Computed values

Formula & System & Theory & Remark & Surface-normal component of the infrared intensity per cell [km/mol] \\
\hline
β-Si3N4(0001) surface terminated with 6.0 NH2 and 6.0 NH per nm² & band of the umbrella of CH3 bonded to N (2 modes per cell) at the reacting site after the step N-H* + Mo(NtBu)2(NMe2)2 → N-Mo(NtBu)2(NMe2)* + HNMe2, cell area 1.5 nm² & GGA-PBEsol & not checked against measurements; the product may have lower forms & 0.1 \\